crystal; space group; case; method; remark; solution energy (without zero-point energy) [eV]; solution energy (with zero-point energy from r2SCAN) [eV]
RuO2; P42/mnm; Cl trapped at a vacancy of Ru, Cl next to 1 O, including the vacancy's formation, Cl taken from Cl2 gas, removed Ru referred to the pure element; r2SCAN+rVV10 on rescaled r2SCAN geometries; "not checked against measurements; run without spin, though r2SCAN would give the crystal moments"; 5.61; 5.65